SevenNet-l3i5 (machine-learned potential) gives rhombohedral ScGaAlInO<sub>6</sub> (R3, rhombohedral) a volume of 10.8 Å³ per atom.
rSCAN gives Fe2AlO4 spinel (Fd-3m) a density of states within about 0.4 eV of the Fermi level of 0.348 states/eV per atom, a spin polarisation near the Fermi level of -100 % and a largest spin moment on one atom of 3.917 μB.
PBE+D3(BJ) predicts that a sheet of trigonal CuInP<sub>2</sub>Se<sub>6</sub> (P-31c, trigonal) (1 layer) has a mean distance to the nearest neighbour of 2.316 Å, a height between the outermost atoms of 3.427 Å and a lattice constant a of 6.360 Å.
DFT (PBEsol) gives a neutral Al-on-Ga antisite (site 1 of 6) in Ga6AlAs7 (Cm) (42-atom cell, from the pure elements) a formation energy of -0.21 eV.